First-principles data

At the rMS-RPBEl level, a neutral Sc-on-In antisite defect (4-fold site) in In₂S₄Sc (space group Imma, #74) (periodic cell with 28 atoms) shows a density of states N(E) averaged over approximately EF ± 0.4 eV of 0.377 states/eV per atom.

At the HSE level, a Pb dopant on a Ga site (site 1 of 5) in Ga₅In₃Sb₈ (space group P3m1, #156) (site fraction 1/15) shows a computed ε(lowest unoccupied) − ε(highest occupied) of 0.000 eV.

At the HSE level, As₃Ga₄InP₂(100) surface (space group I4̄m2, #119) (d_slab = 8.0 Å) shows a computed direct band gap of 1.955 eV.

At the HISS level, a (0001) surface slab of Cr₂Mn (thickness ≈ 12 Å, indexed as {111} in the underlying cubic cell, V substituted for the outermost Cr) shows a density of states N(E) averaged over approximately EF ± 0.2 eV of 0.484 states/eV per atom.

At the GGA-PBEsol level, LaPt₂ScZr (space group F222, #22) shows a density of states N(E) averaged over approximately EF ± 0.4 eV of 0.809 states/eV per atom, an arithmetic mean of the Voigt and Reuss shear moduli of 28.98 GPa, an E_Hill of 80.16 GPa, a νH of 0.383, a vL (polycrystal) of 3.947 km/s and an isotropic aggregate VS of 1.717 km/s.

According to HSE, Nb₈Ta₃(001) surface (space group C2/m, #12) (d_slab = 6.2 Å) (remark: doubtful: it includes the strain energy of another functional's geometry) has a surface energy σ of 2.75 J/m².

According to MACE-MPA-0 (machine-learned potential), a B dopant on a C site in BiC₂GeSc₄ (space group P6̄m2, #187) (site fraction 1/8) has an energy of substitution of 1.38 eV.

According to BEEF-vdW, a W dopant on a Mn site in Heusler Co₂GaMn (site fraction 1/8) has an energy of substitution of 0.23 eV.